Computed values

crystal & symmetry & case & theory & result \\
\hline
NbKO$_2$F$_2$ & P2$_1$/m & gap: G0W0 & the Bethe-Salpeter equation (on r²SCAN's bands) & BSE binding energy of the lowest singlet exciton 2.044 eV; first bright exciton energy above S$_1$ 567 meV; first bright exciton's total oscillator strength 2.89 per nm³; oscillator strength f of the lowest-energy bright exciton, maximized over light polarization 8.7 per nm³; ΔE$_{ST}$ 175.4 meV \\
CrLiCsO$_4$ & F-43m & - & the Bethe-Salpeter equation (on r²SCAN's bands) & BSE binding energy of the lowest singlet exciton 3.193 eV; first bright exciton energy above S$_1$ 402 meV; first bright exciton's total oscillator strength 0.59 per nm³; oscillator strength f of the lowest-energy bright exciton, maximized over light polarization 0.6 per nm³; ΔE$_{ST}$ 474.4 meV \\
Sn$_2$BO$_3$Br & P321 & - & the Bethe-Salpeter equation (on r²SCAN's bands) & BSE binding energy of the lowest singlet exciton 0.371 eV; first bright exciton energy above S$_1$ 0.000 meV; first bright exciton's total oscillator strength 3.18 per nm³; oscillator strength f of the lowest-energy bright exciton, maximized over light polarization 4.8 per nm³; ΔE$_{ST}$ 299.6 meV \\
β-SeO$_2$ & Pmc2$_1$ & - & the Bethe-Salpeter equation (on r²SCAN's bands) & BSE binding energy of the lowest singlet exciton 1.246 eV; first bright exciton energy above S$_1$ 0.000 meV; offset above S$_1$ of the lowest singlet exciton that is not optically dark 0.000 meV; first bright exciton's total oscillator strength 3.61 per nm³; oscillator strength f of the lowest-energy bright exciton, maximized over light polarization 10.8 per nm³; ΔE$_{ST}$ 481.6 meV \\
SrGe$_2$OF$_4$ & I4/mmm & - & the Bethe-Salpeter equation (on r²SCAN's bands) & BSE binding energy of the lowest singlet exciton 0.534 eV; first bright exciton energy above S$_1$ 0.000 meV; first bright exciton's total oscillator strength 4.35 per nm³; oscillator strength f of the lowest-energy bright exciton, maximized over light polarization 6.5 per nm³; ΔE$_{ST}$ 644.9 meV \\
InAgRb$_2$F$_6$ & Fm-3m & - & the Bethe-Salpeter equation (on r²SCAN's bands) & BSE binding energy of the lowest singlet exciton 1.688 eV; first bright exciton energy above S$_1$ 1497 meV; ΔE$_{ST}$ 394.8 meV \\
KBH$_4$ & F-43m & - & the Bethe-Salpeter equation (on r²SCAN's bands) & BSE binding energy of the lowest singlet exciton 1.679 eV; first bright exciton energy above S$_1$ 0.000 meV; first bright exciton's total oscillator strength 13.44 per nm³; oscillator strength f of the lowest-energy bright exciton, maximized over light polarization 13.4 per nm³ \\
BiAsO$_4$ & I4$_1$/amd & gap: HSE06 & the Bethe-Salpeter equation (on r²SCAN's bands) & BSE binding energy of the lowest singlet exciton 0.478 eV; first bright exciton energy above S$_1$ 0.000 meV; first bright exciton's total oscillator strength 7.35 per nm³; oscillator strength f of the lowest-energy bright exciton, maximized over light polarization 11.0 per nm³; ΔE$_{ST}$ 233.2 meV \\
TaCuBr$_3$Cl$_3$ & R3 & - & the Bethe-Salpeter equation (on r²SCAN's bands) & BSE binding energy of the lowest singlet exciton 0.642 eV; first bright exciton energy above S$_1$ 0.000 meV; first bright exciton's total oscillator strength 0.92 per nm³; oscillator strength f of the lowest-energy bright exciton, maximized over light polarization 1.4 per nm³; ΔE$_{ST}$ 45.9 meV \\
Ca$_7$F$_{12}$ & P-1 & - & the Bethe-Salpeter equation (on r²SCAN's bands) & BSE binding energy of the lowest singlet exciton 0.506 eV; first bright exciton energy above S$_1$ 0.000 meV; offset above S$_1$ of the lowest singlet exciton that is not optically dark 0.000 meV; first bright exciton's total oscillator strength 1.85 per nm³; oscillator strength f of the lowest-energy bright exciton, maximized over light polarization 5.6 per nm³; ΔE$_{ST}$ 818.8 meV \\
ilmenite-type MgGeO3 & R-3 & - & the Bethe-Salpeter equation (on r²SCAN's bands) & BSE binding energy of the lowest singlet exciton 0.422 eV; first bright exciton energy above S$_1$ 0.000 meV; offset above S$_1$ of the lowest singlet exciton that is not optically dark 0.000 meV \\
Ta$_2$CdMg$_3$O$_9$ & P3c1 & gap: G0W0 & the Bethe-Salpeter equation (on r²SCAN's bands) & BSE binding energy of the lowest singlet exciton 1.000 eV; first bright exciton energy above S$_1$ 279 meV; offset above S$_1$ of the lowest singlet exciton that is not optically dark 47 meV; first bright exciton's total oscillator strength 0.12 per nm³; oscillator strength f of the lowest-energy bright exciton, maximized over light polarization 0.2 per nm³; ΔE$_{ST}$ 146.3 meV \\